DFT results

## a-In–Ga–Zn–O with cation ratio In:Ga:Zn = 1:4:1, O atom (bonded to 1 In, 2 Ga and 1 Zn; to 1 In, 1 Ga and 1 Zn without the defect; 2.48 Å from the defect) at an O vacancy holding one H (charge -1; as H on metal; the missing O was bonded to 1 In, 1 Ga and 1 Zn; nearest metals Ga at 1.5 Å, In at 1.8 Å, Zn at 2.3 Å, In at 3.4 Å and Ga at 3.6 Å)
r2SCAN results
remark: such values missed their lab check; a learned potential made the glass; metals trap two of the electrons, and in HSE06 such forms are almost never as stable as charge +1
quadrupole coupling C_Q of ¹⁷O: -3.38 MHz
field-gradient asymmetry η: 0.70